1. HfCuF6 [R-3m], same cell size and shape as HfAgF6: PBEsol+DMFT maximum PM-phase persistent d-shell moment 0.957 μB, largest instantaneous d-shell magnetic moment 0.981 μB
2. C5H4O3 [P2_1/c], under 6 GPa: optB88-vdW theoretical minimum vertical band gap 3.183 eV